Computed values

Cs₂SrPu₃O₁₂ (P1̄) was studied in r2SCAN+U, where its other spins edge below the valence band top equals 0.29 eV and its other spins edge above the conduction band bottom equals 0.04 eV. La₂Pt₃AuSi₄ (P4̄m2) was studied in r²SCAN, where its mean Bader basin volume (La) equals 20.2 Å³, its mean Bader basin volume (Pt) equals 23.7 Å³, its mean Bader basin volume (Au) equals 21.6 Å³ and its mean Bader basin volume (Si) equals 13.2 Å³. Sc₂Cr₃Si₄ (P2₁/c) was studied in r²SCAN, where its volume equals 14.1 Å³ per atom. Within r²SCAN, MnCu₆Zn₅ (Immm) is found to have a mean Bader charge (Mn) of 0.64 e, a mean Bader charge (Cu) of -0.23 e and a mean Bader charge (Zn) of 0.15 e.